According to r²SCAN, Ti5GaSn3 in P63/mcm, #193 has a volume of 18 Å³/atom.